Calculations on hcp Mg ((112̄0) biaxial strain, ε∥ = -2.4%, ε⊥ = 0) with PET-OMAD-S (machine-learned potential) (remark: without LO-TO splitting) yield a highest phonon wavenumber at q = 0 (without LO–TO splitting) of 284 1/cm. When unstrained Mg (hcp, P63/mmc) is measured, the highest zone-centre phonon is 7.23 THz (290 K, Γ3+ mode, from force-constant fit to measured phonon data).
With DFT (PBE), we obtain for ZnCdTe₂ (P3m1, no. 156) (remark: without LO-TO splitting) a highest phonon wavenumber at q = 0 (without LO–TO splitting) of 165 1/cm.